DFT results

When In2 Ir2 Sr1 (space group I4/mmm, #139) is calculated with GGA-PBEsol, the DOS near EF (about ±0.2 eV) is 0.461 states/eV per atom, the arithmetic mean of the Voigt and Reuss shear moduli is 31.87 GPa, the aggregate Young's modulus Y (VRH) is 87.11 GPa, the second-order elastic constant C11 is 150.4 GPa, the second-order elastic constant C12 is 64.85 GPa and the second-order elastic constant C13 is 98.20 GPa.